formula  space group  functional  result
C6H4Cl2N2Ni  Pnma  r2SCAN+rVV10  EFG tensor eigenvalue V_zz for Ni -3.14 ×10²¹ V/m²; Ni quadrupolar asymmetry parameter η_Q 0.07; absolute value of the nuclear quadrupole coupling constant of nickel 12.3 MHz; maximum nickel nuclear quadrupole resonance (NQR) frequency 6.16 MHz
AgCo2GaF8  C2/m  r2SCAN+U  maximum spin moment within an atomic sphere 2.64 Bohr magnetons
Cs2KTlO3  C2/m  hybrid DFT (HSE06)  calculated minimum direct band gap 3.05 eV; calculated band gap including spin-orbit coupling 3.00 eV; calculated SOC-corrected minimum direct gap 3.05 eV
KLiMgS2  C2/m  hybrid DFT (HSE06)  calculated minimum direct band gap 4.05 eV; calculated band gap including spin-orbit coupling 4.03 eV
Ti5Ge2Sb2  Cmce  DFT (r2SCAN)  3d-projected local density of states at the Fermi level per eV per titanium atom 0.89; 4s-projected local density of states at the Fermi level per eV per germanium atom 0.007; 4p-projected local density of states at the Fermi level per eV per germanium atom 0.075; 5s-projected local density of states at the Fermi level per eV per antimony atom 0.006; 5p-projected local density of states at the Fermi level per eV per antimony atom 0.084
WNi4Ru  Cmmm  DFT (r2SCAN)  average Bader charge of W 0.91 e; average Bader charge of Ni -0.14 e; average Bader charge of Ru -0.36 e
BaCaSbI  R-3m  r2SCAN+rVV10  average electron effective mass 0.62 mₑ
Tb5Mg24  I-43m  DFT (r2SCAN)  optical absorption per unit volume of a small spherical particle in water between 400 and 700 nm 15 μm²/μm³; optical absorption per unit volume of a small spherical particle in water between 700 and 1350 nm 3.7 μm²/μm³